compound; space group; theory; result
europium osmium boride (EuOs4B4); P42/n, No. 86; r2SCAN meta-GGA; "shortest B–B bond length 1.78 Å; Os–B nearest-neighbor distance 2.13 Å; Eu–B nearest-neighbor distance 2.92 Å"
Sr2ZnSi; Amm2; r2SCAN meta-GGA; density of electronic states at ε_F 0.37 per eV per atom
intermetallic LaCo2Sn2; C2/m, No. 12; r2SCAN meta-GGA; net spin moment 0.00 μB per atom
sodium radium iridium oxide (NaRa2IrO6); Fm-3m, No. 225; HSE06 hybrid DFT; calculated electronic band gap 0.00 eV